Simulation summary

At the HSE06+D3(BJ) level, MgNbVO2F8 [Cm] (+2.4% strain applied along the [100] axis) shows a calculated smallest direct gap of 4.800 eV, an elastic strain energy of 1.245 meV atom⁻¹ and a σ_uniaxial (tensile > 0) of 1.115 GPa. At the r²SCAN+rVV10 level, WMo3S6Te2 [P3m1] ((0001) plane strained biaxially by +2.4%, remaining dimensions unchanged) shows a calculated smallest direct gap of 1.102 eV.